We ran PET-OMat-S (machine-learned potential) on Hg₂Cd₃S₅ [R3m] and found that its average volume per atom is 26.5 A^3/atom.